Computed values

LiRhGa5 (space group P4/mmm); r2SCAN meta-GGA; average net Bader charge per Li atom 0.87 e; average net Bader charge per Rh atom -1.06 e; average net Bader charge per Ga atom 0.04 e
Cu2Pt3Pd (space group No. 164); r2SCAN meta-GGA; C_abs/V of a small sphere in water (400–700 nm) 16 μm²/μm³; C_abs/V of a small sphere in water (700–1350 nm) 2.9 μm²/μm³
IrK3Cl7 (space group No. 8); r2SCAN+rVV10 shifted to the HSE06 gap; n∞ 2.04; optical dielectric constant 4.16; index of refraction at 589 nm 2.13; double refraction at long wavelengths 0.232; birefringence at 589 nm 1.133; direct absorption onset at α = 1 μm⁻¹ 1.38 eV
CoPS (space group No. 31); r2SCAN shifted to the HSE06 gap; n (E ∥ a, λ = 589 nm) 4.54; n (E ∥ b, λ = 589 nm) 4.90; index of refraction for c-polarized light (589 nm) 4.28
GaNiSc2 (space group No. 123); r2SCAN meta-GGA; distance between the nearest scandium and nickel atoms 2.74 angstrom; distance between the nearest scandium and gallium atoms 2.89 angstrom
CrZnBi2O6 (space group No. 8); r2SCAN+U; density-of-states mass of conduction electrons 8.3 mₑ; NC (300 K) 6e+20 cm^-3; energy distance to the next-lowest conduction band with the same spin orientation 1.25 eV; valence-band hole effective mass 6.2 mₑ; density of states effective mass of holes 7.4 mₑ; effective valence band density of states (300 K) 5e+20 cm^-3
Ti3CTe3 (space group No. 11); r2SCAN+rVV10; average imaginary part of the interband relative permittivity (800–2500 nm) 19
Sn4Ag3CaSr2 (space group No. 115); r2SCAN meta-GGA; density of states at the Fermi level with spin-orbit coupling 0.47 per eV per atom
Ti2N (space group No. 164); r2SCAN meta-GGA; mean Ti spin magnetic moment including the spin polarization it induces 0.21 μB
Tl2PaNpO6 (space group I4/mmm); r2SCAN meta-GGA; atomic volume 16 A^3/atom
C15H11NO3 (space group P-1); r2SCAN+rVV10; energy above the convex hull 173 meV per atom; cohesive energy Ec 5.38 eV atom⁻¹; crystal density 1.55 g/cm^3
UOBr (space group No. 166); r2SCAN+rVV10; opaque-surface solar absorptance α_sol 79 %; T_lum (film thickness 10 nm) 71 %; width of the hyperbolic region 0.00 eV; average imaginary part of the interband relative permittivity (800–2500 nm) 4.2
SnC5ONH4SCl (space group No. 2); r2SCAN+rVV10; 5p orbital population per Sn atom (occupied states) 1.3; centroid of the occupied Sn 5p PDOS (E_VBM = 0) -2.65 eV; 2p orbital population per C atom (occupied states) 2.6; centroid of the occupied C 2p PDOS (E_VBM = 0) -5.39 eV; 2p orbital population per O atom (occupied states) 4.5; centroid of the occupied O 2p PDOS (E_VBM = 0) -4.03 eV
AgMg4Sr (space group No. 51); r2SCAN meta-GGA; 4d orbital population per Ag atom (occupied states) 9.9; silver 4d band centre (filled states only, Fermi level at zero) -5.46 eV
CsAuI2 (space group C2/m); r2SCAN+rVV10 shifted to the HSE06 gap; direct absorption onset at α = 1 μm⁻¹ 4.19 eV; calculated absorption onset relative to the band gap 0.35 eV; direct absorption onset at α = 10 μm⁻¹ 4.43 eV; direct-transition absorption coefficient α(589 nm) 0.00 per μm; ideal solar cell efficiency for a 0.5 μm thick absorber with direct absorption only 0.0 %
Hf3MgP4 (space group No. 13); r2SCAN meta-GGA; calculated E_gap 0.0 eV